First-principles data

[r²SCAN] orthorhombic C1 Si3 [Pmn21, #31], (100) plane strained biaxially by -0.5%: mean atomic volume = 14.6 A^3/atom